Computed values

| Compound | Symmetry | Theory | Lattice thermal conductivity (κ_xx + κ_yy + κ_zz)/3 at 300 K [W m-1 K-1] | Mean phonon thermal conductivity κ_ph at 300 K, excluding phonon-isotope scattering [W m-1 K-1] |
|---|---|---|---|---|
| Al3InN4 | P-43m | DFT-PBEsol | 93.42 | 94.04 |